Simulation summary

lead(II) oxide (Pnma), pressure: 3 GPa
functional: r²SCAN+rVV10
remark: doubtful
longest distance from O to its first shell of neighbours: 2.415 Å

α-vanadium(V) oxide, +0.5% equibiaxial strain in (001)
functional: DFT (r2SCAN)
longest distance from O to its first shell of neighbours: 2.032 Å
strain normal to the (001) plane: -0.967 %

PdP2O6 (Pmna), -1.5% uniaxial strain along [100]
functional: hybrid DFT (HSE06)
longest distance from O to its first shell of neighbours: 1.588 Å
mean transverse strain: 0.786 %

silver aluminate (Pna21)
functional: DFT (r2SCAN)
longest distance from O to its first shell of neighbours: 1.763 Å

Mg2 Mo1 O8 Sc2 W1 (C2/m), uniaxially strained by -1.5% along [010]
functional: hybrid DFT (HSE06)
remark: not the ground state
longest distance from O to its first shell of neighbours: 2.136 Å
mean transverse strain: 0.495 %

anticotunnite lithium oxide
functional: DFT (r2SCAN)
longest distance from O to its first shell of neighbours: 2.074 Å

YWO4 (Cmmm), -2% biaxial strain in the (001) plane
functional: DFT (r2SCAN)
longest distance from O to its first shell of neighbours: 2.346 Å
strain normal to the (001) plane: 1.534 %

O1 S8 W3 (Cmmm), pressure: 6 GPa
functional: DFT (r2SCAN)
longest distance from O to its first shell of neighbours: 2.172 Å
change in volume: -6.297 %